{"formula": "hexagonal TiP", "sg": "P-6m2", "xc": "AM05", "remark": "doubtful: it includes the strain energy of another functional's geometry", "energy relative to the P63/mmc phase [meV/atom]": 77.64}
{"formula": "hexagonal BN", "sg": "P63/mmc", "case": "NiAs-type before relaxation", "xc": "GFN1-xTB (tight binding)", "energy relative to the P63/mmc phase [meV/atom]": 1864}
{"formula": "white tin (Sn)", "xc": "DFT (PBE)", "remark": "doubtful: it includes the strain energy of another functional's geometry", "energy relative to the P63/mmc phase [meV/atom]": 15.74}
{"formula": "rhombohedral graphite (C)", "sg": "R-3m", "case": "initialized in the C2/m phase", "xc": "r2SCAN+rVV10", "energy relative to the P63/mmc phase [meV/atom]": 0.21}